When NiCoFe14 (No. 139) is calculated with rSCAN, the net magnetization is 2.47 μ_B/atom.

We ran PET-OMAD-S (machine-learned potential) on the neutral Ti vacancy (15-fold site) in SnTi3N (No. 63) (30-atom cell, from the pure elements) and found that its formation energy E_f is 2.65 eV.

We ran HSE06 hybrid DFT on neutral Cu in an interstitial position in PbIn2Br6 (No. 146) (36-atom cell) and found that its theoretical widest band gap in the vicinity of the Fermi level is 1.392 eV, its theoretical HOMO-LUMO gap is 0.844 eV, its net spin magnetisation per cell is 1 μB and its highest spin magnetic moment among all atomic sites is 0.369 μB.

When CuPtSrAs2 (100) (No. 129) (4.3 Å film) is calculated with r2SCAN meta-GGA, the surface energy γ is 0.75 J/m^2.

We ran optPBE-vdW on Sn3Ba2O8 (No. 12) and found that its harmonic average of the effective mass of holes over crystal directions is 2.237 m0.

When substitutional Hf on the Zr site in W4NbZr (No. 216) (1 in 4) is calculated with SCAN (remark: doubtful: it includes the strain energy of another functional's geometry), the substitutional energy is -0.07 eV.

We ran GGA-PBEsol on a thin film exposing the (10-10) face of Co3FeSc2 (about 8 Å thick (on the ordered crystal's own axes)) and found that its lattice constant a is 4.861 Å, its lattice parameter b is 7.727 Å, its average nearest-neighbor distance is 2.464 Å and its vertical height h between the lowest and highest atoms is 7.114 Å.

We ran r2SCAN meta-GGA on PtCo2Fe9 (No. 123) and found that its mean density of states in a window of roughly ±0.4 eV centred on E_F is 0.437 states/eV per atom, its spin polarization P close to the Fermi level is -40.99 % and its highest spin magnetic moment among all atomic sites is 3.029 μB.

We ran SCAN+rVV10 on neutral B in an interstitial position in Nb3ScBa4O12 (No. 229) (40-atom cell) and found that its mean density of states in a window of roughly ±0.4 eV centred on E_F is 0.197 states/eV per atom.

When MgRbCl3 (No. 194) is calculated with r2SCAN meta-GGA, the theoretical widest band gap in the vicinity of the Fermi level is 5.768 eV and the theoretical HOMO-LUMO gap is 5.768 eV.

When B substituting for Pt in 1T-PtSe2 (P-3m1) (1 in 9) is calculated with HSE06 hybrid DFT (remark: doubtful: it includes the strain energy of another functional's geometry), the substitutional energy is 2.90 eV.

We ran DFT-LDA on the (001) surface of Cd2CuP2O8 (P-1) (6.5 Å film) and found that its highest spin magnetic moment among all atomic sites is 0.000 μB.